Computed values

crystal; symmetry; case; theory; remark; result
C; Fd-3m, No. 227; substitutional Cu impurity, charge +1, spin 1, about C3v symmetry, nucleus: C with 4 C at 1.54 to 1.56 Å, 2.95 Å from the atom with the most spin, mean of 3 alike; HSE06; -; "isotropic ¹³C hyperfine coupling a 3.59 MHz; axial ¹³C hyperfine coupling b (A∥ = a + 2b) -0.50 MHz; net spin on the atom (in its Voronoi cell) 0.012 electrons; net s spin on the atom (in its PAW sphere) 0.001 electrons; net p spin on the atom (in its PAW sphere) 0.008 electrons"
corundum (Al2O3); -; Sb on the Al site, net spin 0 μB at charge 0 and 1 μB at charge -1; DD-r2SCAN; such values missed their lab check; "relaxation energy (charge 0, from the geometry of charge -1) 1.87 eV; Huang Rhys factor (charge 0, from the geometry of charge -1) 53; effective phonon energy (charge 0, along the 0/-1 configuration coordinate) 30 meV; relaxation energy (charge -1, from the geometry of charge 0) 2.26 eV; Huang Rhys factor (charge -1, from the geometry of charge 0) 74; effective phonon energy (charge -1, along the 0/-1 configuration coordinate) 27 meV"
amorphous In-Ga-Zn oxide (In:Ga:Zn = 1:4:1); -; O atom (bonded to 2 In and 2 Zn at 2.00 to 2.25 Å), defect-free, quenched sample 2; LAK on r2SCAN geometries; "such values missed their lab check; a learned potential made the glass"; quadrupole coupling C_Q of ¹⁷O -2.92 MHz
Co_i in amorphous Si3N4; -; mean over cells' lowest sites; r²SCAN; "not checked against measurements; a learned potential made the glass; the guest binds to a flaw of the glass in some cells; charge or spin leaves the guest in some cells; an electronic state is unsure; inside a band"; transition level above valence band (+3/+2) -0.71 eV
RuAl; Pm-3m, No. 221; in uniaxial strain normal to (110), lateral lattice held; r²SCAN; -; longitudinal modulus (at small strain) 386 GPa
RhAl; Pm-3m, No. 221; off-center N_Rh; r²SCAN; "not checked against measurements; may not be converged with the cell's size"; "formation energy relative to that of N's most stable site (extreme Rh-rich limit, where a native defect costs no energy) 0.00 eV; formation energy relative to that of N's most stable site (extreme Al-rich limit, where a native defect costs no energy) 0.00 eV; formation energy relative to that of N's most stable site (chemical potentials midway between their two extremes) 0.00 eV"
NbRhP; Pnma, No. 62; r2SCAN structure, axes b < a < c; LAK; -; "ballistic conductance per area (across the (001) plane) 0.432 ×10¹⁵ S/m²; ballistic conductance per area (across the (100) plane) 0.439 ×10¹⁵ S/m²; ballistic conductance per area (across the (010) plane) 0.511 ×10¹⁵ S/m²; ballistic conductance per area (across the (110) plane) 0.487 ×10¹⁵ S/m²; ballistic conductance per area (across the (101) plane) 0.433 ×10¹⁵ S/m²; ballistic conductance per area (across the (011) plane) 0.495 ×10¹⁵ S/m²"
amorphous SiO2 with a surface OH density of 4.1 nm⁻²; -; "Si atom (in Cl2HOSi; bonded to O and 2 Cl, and to O of the surface) of the adsorbed product of the step O-SiCl3* + H2O → O-SiCl2(OH)* + HCl (earlier: SiCl4 binds at O-H and loses Cl as HCl), coverage 0.69 per nm²"; r2SCAN+rVV10; "one small patch, and a learned potential made the glass; the surface is metastable, as it has a lower form; the product may have lower forms"; "bond length Si-O 1.60 Å; shortest bond length Si-Cl 2.02 Å; longest bond length Si-Cl 2.05 Å; bond length Si-O (to the surface) 1.62 Å; height above the adsorbate-free surface's top heavy atom 0.9 Å"
elementary step CN* → C* + N* on IrAl(110) (Al/Ir-terminated); -; -; rev-vdW-DF2; this method missed its lab check; activation barrier from the adsorbed reactant 2.47 eV
pair of neutral Ge and Y atoms in vacuum; -; lowest electronic state found, relative to the separate atoms; scalar-relativistic CCSD(T); "not checked against measurements; less sure, as one determinant describes the pair poorly"; interaction energy (1.6 Å apart) 12.05 eV
CH3CHCH* → CH2CHCH* + H* on the Si/Ti-terminated C54-TiSi2(131) surface (lattice parameters a < b < c); -; -; r2SCAN+rVV10//rev-vdW-DF2; the same calculation in rev-vdW-DF2 missed its lab check; activation barrier from the adsorbed reactant 0.33 eV
SiCl3N(CH3)2* → N(CH3)2* + SiCl3* on Si-terminated tetragonal MoSi2(112); -; -; RPBE//rev-vdW-DF2; "a lower path, on which other bonds change too, may exist; only an estimate, as no saddle converged"; energy of the transition state relative to the gas-phase reactant 1.30 eV
(111) surface of iridium with 25% of its fcc hollows occupied by oxygen in a 2×2 superstructure; -; "surface Ir atom (bonded to H and 12 Ir; 3.5 Å below the adsorbate-free surface's top heavy atom) beside reacted Ta(NMe2)5 (split into C10H28N5Ta (on Ir and O) and 2 × H (on Ir)), coverage 0.98 per nm²"; PBEsol ΔSCF on r2SCAN+rVV10 geometries; "its lab check passed, but had no case like this; other products may be lower"; "core-level Ir 4f7/2 binding energy (from the Fermi level, calibrated to one measured line) 60.78 eV; core-level Ir 4f7/2 binding-energy shift (relative to the substrate's own line) -0.03 eV"
Re on W's site in free-standing monolayer 2H-WTe2; -; -; r2SCAN+rVV10 + spin-orbit coupling; such values missed their lab check; "transition level above valence band (+1/0) 0.33 eV; transition level below conduction band (+1/0) 0.53 eV; transition level relative to the vacuum level (+1/0) -4.26 eV; transition level above valence band (0/-1) 0.91 eV; transition level below conduction band (0/-1) -0.05 eV; transition level relative to the vacuum level (0/-1) -3.68 eV"
the reaction AlH(CH3)2* + TiI4* → AlH(CH3)2I* + TiI3* on Al-terminated Al3Ti(110); -; -; harmonic transition-state theory on rev-vdW-DF2; "this method missed its lab check on barriers; a bond is so stretched that an adsorbate may be little more than its pieces"; log10 of the backward rate constant in s⁻¹ (300 °C, per site at unit coverages) 9.9
gas-phase dissociative electron attachment e⁻ + SnCl2(NMe2) → SnCl2 + NMe2⁻; -; -; r2SCAN-D4//ωB97X-D3(BJ); not checked against measurements; thermochemical threshold energy at 0 K 0.69 eV